Simulation summary

With optB88-vdW, we obtain for Mg3ZrAu4 (space group Im-3m) a heat of formation of -0.6 eV/atom. With r2SCAN+D3(BJ)-ATM, we obtain for BaLu2O4 (space group No. 227) a heat of formation of -3.6 eV/atom. Calculations on In2AsPSe6Te2 (space group No. 1) with HLE16 yield a hole effective mass m_h* harmonically averaged over directions of 0.384 m0. Calculations on FeIr3 (space group No. 123) (biaxially strained by +3.6% in the (110) plane) with HSE06 hybrid DFT yield a density of states N(E) averaged over approximately E_F ± 0.4 eV of 0.755 states/eV per atom, a largest normal-mode wavenumber at the simulation cell's Brillouin-zone center of 193.0 1/cm, a largest single-site spin moment (m_max) of 3.740 μB, an elastic strain energy of 64.16 meV/atom and an average in-plane stress (tensile positive) of 19.41 GPa.